Calculated properties

A Ga atom (bonded to 4 O at 1.83 to 1.92 Å) (the higher in coupling of 2 such) in amorphous gallium-zinc oxide (1:1 Ga:Zn) (sample 5, generated by quenching, no defect introduced) was studied in HSE06 on r2SCAN geometries (remark: such values missed their lab check; a learned potential made the glass), where its ⁷¹Ga quadrupole coupling constant (C_Q) equals 25.0 MHz.
A Ga atom (bonded to 4 O at 1.79 to 1.88 Å) in non-crystalline In–Ga–Zn oxide with [In]:[Ga]:[Zn] = 1:4:1 (sample 4, generated by quenching, no defect introduced) was studied in HSE06 on r2SCAN geometries (remark: such values missed their lab check; a learned potential made the glass), where its ⁷¹Ga quadrupole coupling constant (C_Q) equals -20.3 MHz.
A Ga atom (bonded to 4 O at 1.81 to 1.92 Å) in amorphous Ga2O3 (defect-free, quenched sample 5) was studied in r2SCAN meta-GGA (remark: such values missed their lab check; a learned potential made the glass; the sign means little, as η is near 1), where its ⁷¹Ga quadrupole coupling constant (C_Q) equals 21.0 MHz and its EFG asymmetry parameter η equals 0.93.
Within HSE06 on r2SCAN geometries, a Ga atom (bonded to 5 O at 1.90 to 2.03 Å) (the lower in coupling of 2 such) in amorphous indium-gallium oxide (1:5 In:Ga) (sample 3, generated by quenching, no defect introduced) (remark: such values missed their lab check; a learned potential made the glass) is found to have a ⁷¹Ga quadrupole coupling constant (C_Q) of -18.1 MHz.
A Ga atom (bonded to 5 O at 1.87 to 2.12 Å) in amorphous Ga-Zn oxide (Ga:Zn = 5:1) (defect-free, quenched sample 5) was studied in HSE06 on r2SCAN geometries (remark: such values missed their lab check; a learned potential made the glass), where its ⁷¹Ga quadrupole coupling constant (C_Q) equals -14.6 MHz.
A Ga atom (with a share of the trapped electrons; neighbours O at 1.89, 1.90 and 1.97 Å; nearest metal Ga at 2.43 Å; 1.75 Å from the defect) at an O vacancy holding one H (charge -1; as H on metal; the missing O was bonded to 3 Ga; nearest metals Ga at 1.2 Å, Ga at 1.8 Å, Ga at 2.8 Å, Ga at 2.9 Å and Zn at 3.5 Å) in amorphous gallium-zinc oxide (2:1 Ga:Zn) was studied in HSE06 on r2SCAN geometries (remark: such values missed their lab check; a learned potential made the glass; metals trap two of the electrons), where its ⁷¹Ga quadrupole coupling constant (C_Q) equals -26.8 MHz and its EFG asymmetry parameter η equals 0.73.
A Ga atom (bonded to 4 O; 3.59 Å from the defect) at interstitial H (charge -1; as a hydroxyl; nearest metals Ga at 2.5 Å, In at 2.5 Å, In at 2.9 Å, In at 2.9 Å and Ga at 2.9 Å) in amorphous In-Ga oxide (In:Ga = 2:1) was studied in HSE06 on r2SCAN geometries (remark: such values missed their lab check; a learned potential made the glass; metals trap two of the electrons, and in HSE06 such forms are almost never as stable as charge +1; includes a lasting rearrangement of the glass; the sign means little, as η is near 1), where its ⁷¹Ga quadrupole coupling constant (C_Q) equals 18.0 MHz.
Within LAK on r2SCAN geometries, a Ga atom (bonded to 5 O; 2.79 Å from the defect) at an O vacancy with one H 2.7 Å away (charge -1; as H on metal; the missing O was bonded to 1 In and 2 Ga; the metals nearest to the vacant site are Ga at 0.8 Å, In at 2.3 Å, Ga at 2.8 Å, Ga at 3.2 Å and Ga at 3.5 Å) in amorphous indium-gallium oxide (1:2 In:Ga) (remark: such values missed their lab check; a learned potential made the glass; metals trap two of the electrons, and in HSE06 such forms are almost never as stable as charge +1) is found to have a ⁷¹Ga quadrupole coupling constant (C_Q) of 8.7 MHz.